Computed values

| compound | space group | system | functional | remark | result |
|---|---|---|---|---|---|
| LuCd$_2$ | P6/mmm | - | HSE06 | not checked against measurements; the lattice has imaginary phonons at 295 K in one or more functionals | A$_{FS}$ (sum of spin-up and spin-down) 28.8 Å⁻²; v$_F$ (Fermi-surface average) 9.04 ×10⁵ m/s; N(E$_F$) 0.524 states/(eV atom) |
| F-terminated Si(100)-(2×1) (one F per dimer atom) | - | etch step (*O)2(*SiF)SiF + F2(g) → (*O)2SiF2 + *SiF2 (F2 breaking the Si-Si dimer bond; O inserted in two of its back bonds), supercell cross-section 1.18 nm² | r2SCAN+rVV10 | - | post-reaction outward dipole of the simulation cell minus that of the pre-reaction surface (any gas-phase product excluded) 0.05 e Å |
| amorphous InGaZnO4 | - | O atom (bonded to 2 Ga and 1 Zn; 2.94 Å from the defect) at an O vacancy (charge 0; the missing O was bonded to 2 In and 1 Ga; nearest metals In at 1.9 Å, In at 1.9 Å, Ga at 3.0 Å, In at 3.1 Å and Ga at 3.5 Å) | LAK on r2SCAN geometries | such values missed their lab check; a learned potential made the glass; the sign means little, as η is near 1 | ¹⁷O quadrupole coupling constant (C_Q) 2.82 MHz |
| a-In-Ga-O (cation ratio In:Ga = 1:1) | - | mean spectrum of 8 random O atoms, quenched sample no. 4, free of defects, convolved with a 1 eV broadening function, energies calibrated on the observed peak of ZnO | r2SCAN with half a core hole | such values missed their lab check; a learned potential made the glass | O K-edge absorption threshold (taken at a cross-section of 0.25 Mb) 531.94 eV; spectral centroid E$_c$ of the oxygen K-edge absorption in the range 528 to 548 eV 538.81 eV; O K-edge XAS peak position (1st of 2 peaks) 533.8 eV; O K-edge NEXAFS peak energy (2nd peak out of 2) 538.2 eV |
| a-Al$_2$O$_3$ slab with 7.2 surface OH per nm² | - | reaction O-H* + WCl5 → O-WCl4* + HCl at a full inhibitor layer of acetic acid (bound by AcOH + OH* → C2H3O2* + H2O; 5.4 per nm²), less one molecule per cell,, simulation cell cross-section 1.11 nm² | r2SCAN+rVV10 | not checked against measurements; one patch of a glass that a learned potential made; the reference layer relaxed to a lower form; the slab has a lower form | ΔE, separated reactants → separated products -0.26 eV |
| the gas-phase dissociative ionization e⁻ + AlMe(iBu) → Al(iBu)⁺ + CH3 + 2 e⁻ | - | - | PBE0-D3(BJ)//ωB97X-D3(BJ) | not checked against measurements | thermochemical threshold at 0 K 9.07 eV |
| H atom transfer from adsorbed CH$_3$CH to the Si-terminated CoSi$_2$(111) surface, leaving CH$_3$C* | - | - | rev-vdW-DF2 | this method missed its lab check | activation energy from the adsorbed reactant 1.38 eV |
| gas-phase dissociative electron attachment e⁻ + ZnEt(vinyl) → Zn(vinyl) + C2H5⁻ | - | - | ωB97M-V//ωB97X-D3(BJ) | not checked against measurements | thermochemical threshold at 0 K 3.15 eV |
| a-SiC:H with 42 at.% H (modeled as Si$_{40}$C$_{44}$H$_{60}$) | - | one He atom, energetically preferred site in one glass model, centered 2.31 Å from the nearest atom of the unperturbed network, closest approach He–H at 2.35 Å, guest at rest | r2SCAN+rVV10 | the glass is a bond-switching model | harmonic wavenumber ν̃ of the highest-frequency guest mode in a rigid glass matrix 190 cm-1; 2nd highest harmonic normal-mode frequency of the gas species with the glass network fixed 130 cm-1 |
| solid Ta(C2H6Te)Cl5 (C2H6Te has SMILES C[Te]C) | - | molecular crystal, space group Cmc21, 2 formula units per primitive cell | r2SCAN+rVV10//rev-vdW-DF2 | the same calculation in rev-vdW-DF2 missed its lab check on differences between like compounds; melting and decomposition are ignored | log10 VP (Pa, 25 °C) -2.2; log10 VP (Pa, 75 °C) 0.3; log10 VP (Pa, 125 °C) 2.2; log10 VP (Pa, 175 °C) 3.7; temperature for a sublimation pressure of 1 Torr 395 K |
| hydroxylated α-cristobalite SiO$_2$(101) with 4.9 single silanols per nm² | - | etch step (*O)3Si(OH) + HF(g) + H2O(g) → (*O)2SiF(OH) + *OH + H2O(g) (HF breaking the Si-O back bond, with H2O as the proton's relay), 1.63 nm^2 surface supercell | HSE06-D3(BJ)//r2SCAN+rVV10 | r2SCAN+rVV10 missed its lab check on barriers | reaction barrier with respect to the adsorbed reactant 1.23 eV; transition state energy with respect to the separated reactants -0.06 eV; E$_{TS}$ − E$_{products}$(ads) 0.37 eV |
| amorphous-phase HfSiO$_4$ | - | one N2 molecule, energetically preferred site in one glass model, centered 2.74 Å from the nearest atom of the unperturbed network, closest approach N–O at 2.69 Å, guest at rest | r2SCAN+rVV10 | a learned potential made the glass | harmonic wavenumber ν̃ of the highest-frequency guest mode in a rigid glass matrix 2490 cm-1; 2nd highest harmonic normal-mode frequency of the gas species with the glass network fixed 190 cm-1; 3rd highest harmonic eigenfrequency of the guest with the glass immobilised 170 cm-1; 4th highest harmonic frequency from the guest-only partial Hessian 170 cm-1; 5th highest harmonic frequency from the guest-only partial Hessian 120 cm-1; 6th highest harmonic frequency from the guest-only partial Hessian 90 cm-1 |
| bare Mo(110) | - | surface Mo atom (bonded to 10 Mo, and to 2 N and Mo of the adsorbate; 0.2 Å above the adsorbate-free surface's top heavy atom) beside reacted Mo(NtBu)2(NMe2)2 (split into C10H24MoN3 (on Mo) and C2H6N (on Mo)), coverage 0.65 per nm² | RPBE ΔSCF on r2SCAN+rVV10 geometries | its lab check passed, but had no case like this; other products may be lower | E$_B$(Mo 3d5/2) (E$_F$ = 0, calibrated to one experimental line) 227.90 eV; Mo 3d5/2 chemical shift referenced to the substrate's own Mo 3d5/2 line 0.01 eV |
| O–La pair (neutral atoms, isolated) | - | lowest-lying state found, taken as positive with the positive pole at La | scalar-relativistic r2SCAN | - | permanent dipole moment (PDM) at R = 0.6 Å 3.62 D; permanent dipole moment (PDM) at R = 0.7 Å 3.89 D; permanent dipole moment (PDM) at R = 0.8 Å 3.08 D; permanent dipole moment (PDM) at R = 0.9 Å -1.58 D; permanent dipole moment (PDM) at R = 1 Å -2.65 D; permanent dipole moment (PDM) at R = 1.1 Å -2.83 D |
| polar orthorhombic (Pca21) HfO2 with N on 3.12% of the anion sites and compensating vacancies on 1.56% of the O sites | - | stress-free, Hf32O61N2 cell, uniform polarization reversal through the tetragonal structure | r2SCAN+rVV10 | - | transition-state cell volume normalized per cation site 33.12 Å3; calculated electronic band gap (at the transition state) 4.1 eV |
| reaction Ru(Me-amd)2(CO)2* → Ru(Me-amd)(CO)2* + Me-amd* on Ru(0001) precovered with 10.1 H per nm² | - | 1.59 nm² cell, Me-amd: N,N'-dimethylacetamidinate | optB88-vdW//rev-vdW-DF2 | the same calculation in rev-vdW-DF2 missed its lab check on clean surfaces' barriers; the search may have missed a lower arrangement of the layer; DFT didn't follow the whole path; the clean surface's value is doubtful | coverage-induced shift of the transition-state energy from its clean-surface value, both relative to the gas phase 0.70 eV |
| beta-Si$_3$N$_4$ | - | $\mathrm{Va_{N}}$–$\mathrm{Va_{Si}}$ complex, most stable geometry for each charge state | r2SCAN | not checked against measurements | minimum principal component of the elastic dipole tensor, charge state -3, Fermi level at the valence band maximum (positive for expansion) -11.3 eV; middle eigenvalue of the elastic dipole tensor, charge state -3, E$_F$ at the valence band maximum (positive for lattice expansion) 0.8 eV; maximum eigenvalue of the elastic dipole tensor P$_{ij}$ for q = -3 and E$_F$ = E$_{VBM}$ (positive = expansive) 6.7 eV |
| the aqueous cleavage of the In-N bond of In(OH)F(H2O)-NHIn(OH)2(H2O) (a cluster model of InN) by acid hydrolysis with H3O⁺ | - | 3 further explicit waters, etchant at 1 mol/L, hydrolysis | LC-ωPBE-D3(BJ)/SMD//B3LYP-D4 | this method missed its lab check; the change with temperature is unreliable; the metal has fewer neighbors than in many solids, so may react far more easily than its film; the metal may hold too few waters; ωB97M-V's barriers on metals are below measured ones; forms with a further bridge, which can be much lower, were left out | log₁₀(k$_{TST}$/s⁻¹) per bond (80 °C, [etchant] = 1 M) 1.6; log₁₀(k$_{TST}$/s⁻¹) per bond (160 °C, [etchant] = 1 M) 3.6 |
| wurtzite GaN | P63mc | Li migration by the interstitial mechanism, path: the lowest for long-range travel along one line, charge +1 | r2SCAN | not checked against measurements | minimum eigenvalue of ΔP$_{ij}$ = P$_{ij}$(saddle) − ⟨P$_{ij}$(ground state)⟩, averaged over orientations, P being the elastic dipole tensor (positive for expansion) -2.3 eV; second-largest eigenvalue of the migration dipole tensor P$_{sad}$ − ⟨P$_{gs}$⟩, ground state averaged over its orientations, positive sign for dilation 4.0 eV; highest principal value of the activation elastic dipole tensor (saddle point minus orientation-averaged ground state, positive for expansion) 4.0 eV |
| CH3O adsorbed on Si-terminated ZrSi2(021) (axes c < a < b) | - | - | r2SCAN+rVV10//rev-vdW-DF2 | the same calculation in rev-vdW-DF2 missed its lab check | formation energy relative to CH$_4$(g), H$_2$O(g) and H$_2$(g) -0.50 eV |
| WSi2 | I4/mmm | dissolved Co, rich limits set by the pure elements or spontaneous vacancies, ignoring other compounds | r2SCAN | not checked against measurements; may not be converged with the cell's size; the lone guest isn't fully relaxed; this route is in doubt | Q$_{int}$ (equilibrium, W-rich, from the most stable site) 5.02 eV; Q$_{int}$ (equilibrium, Si-rich, from the most stable site) 5.52 eV |
| N–Ga pair (neutral atoms, isolated) | - | lowest electronic state identified | scalar-relativistic r2SCAN | - | highest occupied molecular orbital (HOMO) energy at r = 0.125 Å -3.60 eV; highest occupied molecular orbital (HOMO) energy at r = 0.15 Å -4.61 eV; highest occupied molecular orbital (HOMO) energy at r = 0.2 Å -4.70 eV; highest occupied molecular orbital (HOMO) energy at r = 0.25 Å -4.34 eV; highest occupied molecular orbital (HOMO) energy at r = 0.3 Å -4.08 eV; highest occupied molecular orbital (HOMO) energy at r = 0.35 Å -4.73 eV |
| a free-standing (101) film of 8 cation layers cut from tetragonal (P42/nmc) ZrO2 | - | indexed on a 3.6 × 3.6 × 5.2 Å cell, in-plane lattice relaxed, with areas as cut, bare | PBEsol on r2SCAN+rVV10 geometries | not checked against measurements | E$_{surf}$ (mean of both faces) 1.1 J/m²; energy above the bulk monoclinic (P21/c) polymorph 268.8 meV per cation; E$_{rel}$ of the parent crystal (reference: bulk monoclinic P21/c) 78.7 meV per cation; magnitude of the vacuum-level offset between the two faces 0.01 eV |
| single Au adatom on free-standing pristine graphene under 2% biaxial tensile strain | - | adsorbed state, relaxed | r2SCAN+rVV10 | - | Bader partial charge of gold -0.07 e; μ_Au (Hirshfeld) 0.77 Bohr magnetons; spin moment of the whole cell (N↑ − N↓) 1 Bohr magnetons; shortest Au–C distance d$_{min}$ 2.32 angstrom |